Calculated properties

Task: estimate the HSE06 on r2SCAN geometries result for an O atom (bonded to 2 In, 1 Ga and 1 Zn; to 1 In, 1 Ga and 1 Zn without the defect; 3.55 Å from the defect) at an O vacancy holding one H (charge +1; as H on metal; the missing O was bonded to 1 In and 3 Zn; nearest metals Zn at 1.9 Å, Zn at 2.0 Å, In at 2.0 Å, Zn at 2.8 Å and Zn at 3.3 Å) in a-InGaZnO4 (remark: such values missed their lab check; a learned potential made the glass; includes a lasting rearrangement of the glass).
Answer: C_Q(¹⁷O) -3.32 MHz

Task: estimate the ωB97X-D3(BJ) result for the reactant complex of the gas-phase reaction HfCp2Cl2 + Si(OH)2(OSiH3)2 → Hf(OSi(OH)(OSiH3)2)CpCl2 + CpH (singlet; second reactant: a molecular model of a geminal silanol; surface modeled: silica).
Answer: entropy relative to the separated reactants at 298 K and 1 bar -200.3 J/(mol K) and Hirshfeld charge of the first reactant fragment 0.08 e

Task: estimate the PBE0-D3(BJ)//ωB97X-D3(BJ) result for the gas-phase formation of WCl5I and SiH2ClI from WCl6 and SiH2I2 via ligand exchange (remark: not checked against measurements).
Answer: 298 K activation enthalpy for the singlet channel measured from the separated-reactant asymptote 132.0 kJ/mol

Q: What does rev-vdW-DF2//r2SCAN+rVV10 give for the etch step (*Si)2(*SiCl)Si• + NF3(g) → (*Si)2(*SiCl)SiF + NF2(g) (the dangling bond taking F from NF3) on dimerized Si(100)-(2×1) with one terminal Si-Cl bond per dimer atom (cell area 1.18 nm²) (remark: not checked against measurements)?
A: The adsorption energy ΔE_ads of the unreacted species (more negative = more strongly bound) is -0.16 eV, the overall reaction energy (isolated reactants to isolated products) is -2.95 eV, the reaction energy ΔEr (free reactants to adsorbed products, desorption excluded) is -3.08 eV and the desorption energy E_des of the volatile product is 0.12 eV.